Crystal & System & Functional & Remark & Activation barrier from the adsorbed reactant [eV] \\
\hline
SiI_ads → I_ads + Si_ads on Si-precovered Mo(110), with 16.9 × 10^14 Si atoms/cm² already on the surface & supercell area of 1.12 nm² & r2SCAN+rVV10//rev-vdW-DF2 & the same calculation in rev-vdW-DF2 missed its lab check on clean surfaces' barriers; the surface itself rearranges; the barrier may be too high, as the path starts above the reactants' lowest state; the saddle has no imaginary mode on a rigid slab & 0.43 \\
reaction Al(Me-amd)(CH3)* → Al(Me-amd)* + CH3* on Ru(10-15) & Me-amd: N,N'-dimethylacetamidinate & RPBE//rev-vdW-DF2 & the top lies below the separated reactants or products & -0.02 \\